Computed values

[RPBE ΔSCF on r2SCAN+rVV10 geometries] Ru(0001)-(1×1)-H with H in all fcc hollows, Ta atom (in C16H40N4Ta, which has no bond to the surface; bonded to 4 N) of reacted Ta(NtBu)(NEt2)3 (turned into C16H40N4Ta (with H from the slab, with no bond to the surface)), coverage 0.63 per nm² (remark: not checked against measurements; other products may be lower; a charge-transfer final state, so the main line may lie higher; less sure for a transition metal in a compound): core-level Ta 4f7/2 binding-energy shift (relative to Ta bonded to 4 N in gaseous Ta(NtBu)(NEt2)3, after adding the adsorbate-free surface's work function) = 0.99 eV